Computed values

| Crystal | System | Method | Remark | Smallest bond length d(Co–Co) [Å] | Longest Co-Co bond distance [Å] | r(Co_surf–Ta_ads) [Å] |
|---|---|---|---|---|---|---|
| bare Co(0001) surface | surface Co atom (bonded to 9 Co, and to Ta of the adsorbate; 0.2 Å below the adsorbate-free surface's top heavy atom) beside the adsorbed product of the step TaCl5 → TaCl4* + Cl*, coverage 1.19 per nm² | r²SCAN+rVV10 | the product may have lower forms | 2.28 | 2.50 | 2.21 |